Calculated properties

formula; symmetry; system; functional; remark; result
CrPS4; -; sheet; r2SCAN+rVV10; -; ionization energy 6.09 eV
YCo2Ge2; I4/mmm; -; GGA-PBE; -; volume 15.9 Å³/atom
tetragonal MgSnSeTe; P4/mmm, #123; -1.5% uniaxial strain along [110]; PET-OMat-S (machine-learned potential); -; volume 27.1 Å³/atom
trigonal Cd2AsCl; P3m1, #156; -; SevenNet-0 (machine-learned potential); -; volume 31.2 Å³/atom
tetragonal Ba2TiRuO6; P4/mmm, #123; -; GGA-PBE; -; volume 13.0 Å³/atom
β-TeO3; -; -; PET-MAD-S 1.6 (machine-learned potential); -; lowest optical phonon at the zone centre (negative if imaginary) 224.7 cm⁻¹
triclinic ordered Sb2Se0.5Te2.5; P1, #1; -; rev-vdW-DF2; doubtful: it includes the strain energy of another functional's geometry; formation energy -0.12 eV/atom
orthorhombic ordered In0.5Al0.5N; Pmn21, #31; -1.5% biaxial strain in the (001) plane; PET-MAD-S 1.6 (machine-learned potential); -; volume 12.5 Å³/atom